Within DFT (r2SCAN), InGaN2 (space group Pmc21) is found to have a flatness of the equilibrium crystal shape of 1.12, a mean specific surface energy of the Wulff polyhedron of 1.741 J/m² and a formation energy of a 5 nm nanoparticle of -0.153 eV/atom.

CdAlBiTe (space group R3m) was studied in r2SCAN+rVV10, where its flatness of the equilibrium crystal shape equals 1.